Calculated properties

bare Al(110) following chlorine adsorption, 13.3 × 10¹⁴ cm⁻² Cl added, removal of one surface atom as AlCl3(g), 0.90 nm² supercell; RPBE//r²SCAN+rVV10 (remark: not checked against measurements; a rebuilt layer, which a real surface needn't reach; an upper bound); removal energy at the easiest site found, with any ligands taken from the surface -0.16 eV
amorphous indium gallium zinc oxide (In:Ga:Zn = 1:4:1 in atomic ratio) with interstitial hydrogen, sample #1 (174 atoms), Fermi level at the CBM, relative to ½H2; DD-PBE0 (remark: a learned potential made the glass; the activation energy is too high, to judge by measurements); formation plus migration energy for long-range diffusion, from the lowest-energy site, charge state +1 1.20 eV
regular Hf-O bond near the interface of HfO2/nitrided SiO2 on Si(001), 1.1 Å into the amorphous SiO2 from interface 2, the first interface of SiO2 with HfO2, total charge 0, reaction: Hf-O + H2O → Hf-OH + H-O; DFT (r2SCAN) (remark: one path at one site in one model; no saddle lies above both ends; not checked against measurements); forward activation energy 2.12 eV
bare W(110) surface, reaction C4H12NSi* + H2O → C4H13NOSi + H* at a full inhibitor layer of bis(dimethylamino)dimethylsilane (bound by SiMe2(NMe2)2 → SiC4H12N* + C2H6N*; 1.3 per nm²), surface cell area 1.48 nm²; rev-vdW-DF2//r²SCAN+rVV10 (remark: r2SCAN+rVV10 missed its lab check on layers' densities and losses); activation barrier from the adsorbed state 0.23 eV; transition-state energy relative to the separated reactants 0.04 eV; highest energy barrier from a minimum lying on the path itself 0.64 eV; reaction energy to the adsorbed products, relative to the separated reactants -0.81 eV; reaction energy from the separated reactants to the separated products 0.45 eV; desorption energy of the gaseous by-product 1.26 eV
SiO2 on Si(001), Si dangling bond (backed by three Si, a model of the Pb1 centre) near the interface, 0.6 Å into the Si from interface 2, total charge 0, reaction: Si• + H2 → Si-H + H; r²SCAN+rVV10 + transition-state theory with a kT/h prefactor (remark: one path at one site in one model; the same calculation in HSE06 missed its lab check); lg(kf/s⁻¹), ZPE-corrected, at 125 °C 1.7; lg(kf/s⁻¹), ZPE-corrected, at 400 °C 6.5
gaseous Cu(nacnac)(PH3), nacnac: N,N'-dimethyl-2,4-pentanediiminato; PBE0-D3(BJ); Cu-N bond length (central atom to ligand) 1.922 Å; Cu-P bond length (central atom to ligand) 2.121 Å; IAO atomic charge at the Cu centre 0.66 e; Q_Bader of the central Cu 0.51 e
(2×1)-reconstructed Ge(100) surface with one Ge–OH and one Ge–H per dimer, all Ge–OH on the same side of the row, Cl atom (in BCl2; bonded to B; one of 2 alike) of the adsorbed product of the step O-H* + BCl3 → O-BCl2* + HCl, at a coverage of 0.78/nm²; PBEsol ΔSCF on r²SCAN+rVV10 geometries (remark: its lab check passed, but had no case like this; the product may have lower forms); Cl 2p3/2 core-level binding energy (CLBE, from the surface's pre-adsorption vacuum level, aligned to one measured peak) 204.70 eV
the gas-phase oxidative addition Pt(CH3)2(cod) + H2 → PtH2(CH3)2(cod), cod: 1,5-cyclooctadiene; PBE0-D3(BJ)//ωB97X-D3(BJ) (remark: the same calculation in ωB97M-V missed its lab check on activation energies); enthalpy of the singlet transition state relative to the separated reactants at 298 K 96.6 kJ mol⁻¹
monoclinic HfO2 in P2_1/c, F(O)–Si(Hf), ground-state configuration in each charge state; DFT (r2SCAN) (remark: not checked against measurements); donor level (+/0) above Ev 3.89 eV; pressure derivative of the (+1/0) level position above the valence-band maximum 29 meV/GPa; rate of change with pressure of EC − ET for the (+1/0) level -23 meV/GPa
surface reaction Mo(NH3)Cl(ads) → Mo(HCl)(NH2)(ads) on Mo/N-terminated β-Mo2N(001); rev-vdW-DF2 (remark: this method missed its lab check; only an estimate, as no saddle converged); ETS − EIS, with the adsorbed reactant as initial state 2.07 eV
SiCl3I adspecies on the Si-terminated (011) surface of PtSi (cell axes b < a < c); rev-vdW-DF2 (remark: this method missed its lab check on binding energies); ΔG_ads (harmonic approximation, 200 °C, 10 Pa) 0.80 eV; ΔG_ads (harmonic approximation, 300 °C, 10 Pa) 1.06 eV; ΔG_ads (harmonic approximation, 400 °C, 10 Pa) 1.31 eV
H2O2-mediated Y–O bond scission in the Y2O3 model cluster YCl2(H2O)-OY(OH)2(H2O) in water without cleavage of the etchant's O–O bond, microsolvated by 3 extra waters, 1 mol/L etchant, metal binds the entering ligand first; ωB97M-V/SMD//B3LYP-D4 (remark: this method missed its lab check; the metal has fewer neighbors than in many solids, so may react far more easily than its film; the metal may hold too few waters; ωB97M-V's barriers on metals are below measured ones; forms with a further bridge, which can be much lower, were left out); overall free-energy barrier ΔG‡ (25 °C, largest climb from the reactants or any earlier minimum) 42.7 kJ mol⁻¹; lg(k/s⁻¹) per bond from Eyring theory at 25 °C and c(etchant) = 1 mol/L 5.3
RuO adsorbed on C-precovered Ru(0001) with 3.9 C atoms per nm², supercell area of 1.02 nm²; RPBE//rev-vdW-DF2 (remark: the same calculation in rev-vdW-DF2 missed its lab check on clean surfaces; the search may have missed a lower arrangement of the layer); formation energy relative to Ru(s), H2O(g) and H2(g) 1.15 eV; adsorption energy relative to that on the clean surface (positive = destabilized) -0.05 eV
dissociation of adsorbed SiCl3CH2CHCH2 into adsorbed SiCl2CH2CHCH2 and Cl on the Co/Si-terminated CoSi(100) surface; harmonic transition-state theory on RPBE//rev-vdW-DF2 (remark: an adsorbed state has a lower form, perhaps behind a barrier; DFT didn't follow the whole path); log₁₀ of the forward rate constant kf (s⁻¹) at 200 °C 7.4; log₁₀ of the forward rate constant kf (s⁻¹) at 300 °C 8.2; log₁₀ of the forward rate constant kf (s⁻¹) at 400 °C 8.8
the reaction HMe-amd* → Me-amd* + H* on Ru/Si-terminated CsCl-type RuSi(110), HMe-amd: N,N'-dimethylacetamidine, Me-amd: N,N'-dimethylacetamidinate; optB88-vdW//rev-vdW-DF2 (remark: not checked against measurements); ΔrE for separately adsorbed species -0.29 eV
CO2 on the Mo/Si-terminated (110) surface of tetragonal MoSi2; optB88-vdW//rev-vdW-DF2 (remark: the same calculation in rev-vdW-DF2 missed its lab check on binding energies); ΔG_ads (harmonic approximation, 200 °C, 10 Pa) 0.26 eV; ΔG_ads (harmonic approximation, 300 °C, 10 Pa) 0.51 eV; ΔG_ads (harmonic approximation, 400 °C, 10 Pa) 0.76 eV
amorphous In-Zn-O with In:Zn = 1:5, O atom (neighbours Zn at 1.90 Å (which has 3 O), Zn at 1.92 Å (4 O), Zn at 2.01 Å (4 O), Zn at 2.04 Å (4 O); 2.4 Å from the defect) at an O vacancy (charge +2; the missing O was bonded to 4 Zn; nearest metals Zn at 1.9 Å, Zn at 2.3 Å, Zn at 2.3 Å, Zn at 2.6 Å and Zn at 3.1 Å); HSE06 ΔSCF on r²SCAN geometries (remark: not checked against measurements; a learned potential made the glass; without the cell's charged background, about 0.2 eV higher per unit of positive charge); O 1s XPS binding energy shift vs. the mean over O atoms in the defect-free film -0.05 eV
Mo3B2 in P4/mbm, r2SCAN structure; HSE06 + Boltzmann transport with a constant relaxation time (remark: the same calculation in r2SCAN missed its lab check on Hall coefficients for a constant mean free path); low-field Hall coefficient R0 for H ∥ a at T = 295 K -1.02 ×10⁻¹⁰ m³/C; low-field ordinary Hall coefficient RH at 295 K for B ∥ c -2.36 ×10⁻¹⁰ m³/C; directionally averaged low-field Hall coefficient R0 at T = 295 K -1.47 ×10⁻¹⁰ m³/C
Mn5Si3-type Zr5Si3 in P63/mcm, r2SCAN structure; DFT (PBEsol); ρ₀λ product along a (constant mean free path approximation) 31.4 ×10⁻¹⁶ Ω m²; c-axis ρ₀λ figure of merit in the constant-mean-free-path approximation 18.9 ×10⁻¹⁶ Ω m²; ratio λ/⟨σ⟩ of mean free path to direction-averaged conductivity (constant λ) 25.7 ×10⁻¹⁶ Ω m²
trigonal Ta2N in P-3m1, aluminum atoms randomly occupying tantalum lattice sites, c = 12.1/100 per lattice site, or 18% relative to Ta sites only; DFT (PBEsol); g(EF), electronic density of states per atom at the Fermi level 0.34 states/(eV atom)
an O vacancy near the interface of amorphous HfO2 on amorphous InGaZnO4, 0.0 Å into the amorphous HfO2 from interface 1; HISS (remark: one site in one model; a metastable level in HSE06; includes a wider rearrangement of the stack; the same calculation in HSE06 missed its lab check); trap energy ET − EV for the +1/0 transition, with respect to the a-InGaZnO4 valence band 3.29 eV
the gas-phase dissociative ionization e⁻ + ScCp → Sc⁺ + Cp + 2 e⁻; PBE0-D3(BJ)//ωB97X-D3(BJ) (remark: not checked against measurements); thermochemical reaction threshold ΔE(0 K) 10.11 eV
gas-phase ion-pair formation e⁻ + Ti(SiH3)(OMe)3 → Ti(SiH3)(OMe)2⁺ (rearranged) + OCH3⁻ + e⁻; B2GP-PLYP-D3(BJ)//ωB97X-D3(BJ) (remark: not checked against measurements; a ground state's spin is unsure); thermochemical reaction threshold ΔE(0 K) 9.70 eV
tetragonal (P42/nmc) Hf0.5Zr0.5O2 with Be on 3.12% of the cation sites and compensating vacancies on 1.56% of the O sites, clamped to the polar phase's (001) plane at -2% biaxial strain, in its own lowest orientation, one quasi-random Zr16Hf15BeO63 cell; r²SCAN+rVV10 (remark: not checked against measurements); average ion-clamped dielectric constant ε∞ 4.87